compound & case & theory & remark & result \\
\hline
Si(110) surface with its remaining dangling bonds terminated by H & reaction SiH4(g) → SiH3* + H* (dissociative adsorption) at two bonded surface atoms (bare Ge and bare Ge), 1.25 nm² simulation cell & HSE06-D3(BJ)//r²SCAN+rVV10 with a ωB97M-V cluster correction & not checked against measurements & adsorption energy before reaction (negative if bound) -0.38 eV; reaction energy from separated reactants to product -1.80 eV \\
Si(110):H with one H per top Si & etch step (*Si)(*SiH)SiF2 + H2O(g) → (*Si)SiF2(OH) + *SiH2 (H2O breaking the Si-Si chain bond; once the site has reacted with 1 HF), in-plane supercell area: 1.25 nm2 & HSE06-D3(BJ)//r²SCAN+rVV10 & not checked against measurements & adsorption energy before reaction (negative if bound) -0.20 eV; reaction energy relative to the separated reactants -0.05 eV; minimum ΔE$_{rxn}$ over the sites sampled (separated reactants → product) -0.33 eV \\
α-cristobalite SiO2(101) with 4.9 single silanols per nm² & reaction O-SiMe3* + Hf(NEtMe)4 → O-Hf(NEtMe)3* + SiMe3(NEtMe) (inhibitor's displacement; following O-H* + SiMe3(NMe2) → O-SiMe3* + HNMe2; the grafted Si is bonded to one O of the surface), 1.63 nm² cell & r²SCAN+rVV10 & not checked against measurements & adsorption energy before reaction (negative if bound) -1.14 eV; E(separated products, best site found) − E(separated reactants) -1.05 eV \\